At the r2SCAN meta-GGA level, Ru at an interstitial site (Ru_i) in bixbyite In2O3 (lowest-energy state along the hop path) (remark: a doubtful electronic state; not checked against measurements) shows a relaxation volume (charge +2, Fermi level at the valence band top) of 9.8 Å³ and a relaxation volume (charge +2, Fermi level at the conduction band bottom) of 20.6 Å³. At the dielectric-dependent range-separated hybrid r2SCAN level, free-standing 2H-WSe2 monolayer with Ni at the Se site shows a most stable charge with Fermi level in mid gap of 0.00 e, a highest stable charge of 1 e and a lowest stable charge of -1 e. At the PBE0-D3(BJ)//ωB97X-D3(BJ) level, the gas-phase dissociative ionization e⁻ + CuCp(PH3) → CuCp⁺ + PH3 + 2 e⁻ (remark: not checked against measurements) shows a thermochemical threshold energy at 0 K of 9.27 eV. According to r2SCAN-D4//ωB97X-D3(BJ), electron-impact ion-pair formation from gas-phase MoFCl giving MoCl⁺ and F⁻ (remark: not checked against measurements) has a thermochemical threshold energy at 0 K of 10.15 eV. At the r2SCAN meta-GGA level, an H atom (of a hydroxyl; nearest O at 0.987 and 1.78 Å; its O has Zn at 1.97 Å (which has 4 O), In at 2.23 Å (6 O), In at 2.30 Å (5 O)) at interstitial H (charge -1; as a hydroxyl; nearest metals Zn at 2.5 Å, Ga at 2.8 Å, In at 2.8 Å, In at 3.0 Å and In at 3.0 Å) in amorphous In-Ga-Zn oxide (In:Ga:Zn = 2:1:1) (remark: such values missed their lab check, which had only other elements; a learned potential made the glass; it may ionize in a larger cell; metals trap two of the electrons, and in HSE06 such forms are almost never as stable as charge +1) shows a quadrupole coupling C_Q of ²H of 0.228 MHz and a field-gradient asymmetry η of 0.01. At the LC-ωPBE-D3(BJ)/SMD//B3LYP-D4 level, the aqueous cleavage of the Si-H bond of SiH(SiH3)2-H (a cluster model of silicon) by water (helped by F⁻) (3 further explicit waters, etchant at 1 mol/L, associative path) (remark: this method missed its lab check; the change with temperature is unreliable) shows a log10 of the Eyring rate per bond in s⁻¹ (80 °C, 1 mol/L of etchant) of -5.7. According to RPBE//rev-vdW-DF2, the reaction Al(N(CH3)2)3* → Al(N(CH3)2)2* + N(CH3)2* on Al/Rh-terminated RhAl(110) precovered with 12.4 F per nm² (in-plane cell area 1.77 nm²) (remark: the layer has a lower arrangement that the search missed; the surface itself rearranges; the layer rearranges into a lower form than its reference; may include a further rebuilding of the surface; it binds differently on the clean surface) has an energy of the transition state less that on the clean surface, both relative to the gas of 0.23 eV. At the transition-state theory on ωB97M-V//PBE0-D3(BJ) level, the gas-phase reaction SiHMe3 + NH3 → SiMe3(NH2) + H2 (remark: not checked against measurements; the barrier from the reactants' complex may be much higher) shows a log10 of the rate per molecule in s⁻¹ under 100 Pa of the co-reactant (200 °C) of -16.7, a log10 of the rate per molecule in s⁻¹ under 100 Pa of the co-reactant (300 °C) of -13.3 and a log10 of the rate per molecule in s⁻¹ under 100 Pa of the co-reactant (400 °C) of -10.9. According to transition-state theory on rev-vdW-DF2//r2SCAN+rVV10, the etch step (*O)2SiF2 + HCl(g) → (*O)SiClF2 + *OH (HCl breaking the Si-O back bond; once the site has reacted with 1 HF) on α-cristobalite SiO2(101) with 4.9 F per nm² (1.63 nm² cell) (remark: r2SCAN+rVV10 missed its lab check on barriers) has a log10 of the rate of crossing the barrier in s⁻¹ (from the gas at 1 Torr, per free site, 25 °C) of -16.9, a log10 of the rate of crossing the barrier in s⁻¹ (from the gas at 1 Torr, per free site, 250 °C) of -8.7, a log10 of the rate of crossing the barrier in s⁻¹ (from the gas at 1 Torr, per free site, 600 °C) of -4.2, a log10 of the rate constant of crossing the barrier in s⁻¹ (from the adsorbed state, 25 °C) of -11.1 and a log10 of the rate constant of crossing the barrier in s⁻¹ (from the adsorbed state, 250 °C) of -1.8. At the ωB97X-D3(BJ) level, gaseous SbCl3(OH2) (name: aquatrichloroantimony) shows a zero-point energy of 0.759 eV, a lowest harmonic wavenumber of 86 cm-1 and a highest harmonic wavenumber of 3909 cm-1. According to RPBE//rev-vdW-DF2, conversion of the ring species cyclo[CH(CH3)CH2CH2CH2CH2]* to cyclo[C(CH3)CH2CH2CH2CH2]* with release of H* onto Rh(111) (remark: not checked against measurements) has a reaction energy (each species adsorbed separately) of 0.64 eV. According to rev-vdW-DF2, a supported Cu_3 cluster on bare α-Al2O3(0001) (no chemical reaction with the support) (remark: the same calculation in r2SCAN+rVV10 missed its lab check; the flat form isn't level) has an energy of the heaped or upright form less the flat-lying form of 0.24 eV. At the r2SCAN meta-GGA level, wurtzite AlN with Ca on 8.33% of the cation sites and Si on 8.33% of the cation sites ((0001) film at 0% biaxial strain, one quasi-random Al40Ca4Si4N48 cell, single domain) (remark: not checked against measurements) shows a piezoelectric constant e33 of 1.46 C/m², a piezoelectric constant e31 of -0.51 C/m², a piezoelectric constant e15 of -0.35 C/m² and a piezoelectric constant e31,f of a clamped film of -0.99 C/m². At the PBEsol on rescaled r2SCAN geometries level, B bound to the Sc vacancy in Al3Sc [Pm-3m] (boron with 4 Al and 1 Sc in its coordination shell) (remark: not checked against measurements; a site further from the vacancy may bind it more) shows a binding energy of interstitial B to the vacancy (positive if they attract, without zero-point energy) of 0.02 eV and a binding energy of interstitial B to the vacancy (positive if they attract, with zero-point energy from r2SCAN) of 0.05 eV. At the optB88-vdW//rev-vdW-DF2 level, the reaction Ru(EtCp)2(g) + AlH3(N(CH3)3)(g) → RuAl(s) + 2 cyclo[C(CHCH3)CHCHCHCH](g) + N(CH3)3(g) + 5/2 H2(g) (remark: this method missed its lab check, putting depositions too far uphill) shows an electronic reaction energy of 1.25 eV, a reaction free energy with each gas at 1 bar (200 °C) of -1.57 eV, a reaction free energy with each gas at 1 bar (300 °C) of -2.08 eV and a reaction free energy with each gas at 1 bar (400 °C) of -2.60 eV. At the r2SCAN meta-GGA level, a Zn atom (bonded to 3 O; to 4 O without the defect; 2.67 Å from the defect) at an O vacancy holding two H (charge +2; as one H on metal and a hydroxyl; the missing O was bonded to 2 In and 2 Zn; nearest metals In at 2.0 Å, Zn at 2.2 Å, In at 2.4 Å, Zn at 2.7 Å and Zn at 3.1 Å) in amorphous In-Ga-Zn-O (In:Ga:Zn = 3:1:1) (remark: not checked against measurements; a learned potential made the glass; without the cell's charged background, about 0.2 eV higher per unit of positive charge; with the core hole its sign may differ) shows an initial-state Zn 1s binding-energy shift (relative to its element's mean in the defect-free film) of 0.73 eV and an initial-state Zn 1s binding-energy shift (relative to the same atom without the defect) of 0.81 eV.